Computed values

Q: What does r²SCAN give for NbAl$_3$ (I4/mmm) (D022 structure, in tension along [100], other stresses relaxed) (remark: past the first instability in r2SCAN)?
A: The smallest niobium–aluminum separation at maximum stress between atoms that were neighbours at zero strain is 2.78 Å, the longest Nb-Al distance at maximum stress among pairs that are neighbours in the undeformed lattice is 3.11 Å, the minimum Al–Al distance at maximum stress among atoms that are neighbors in the unstrained crystal is 2.83 Å and the length of the longest original Al–Al bond at the stress maximum is 3.06 Å.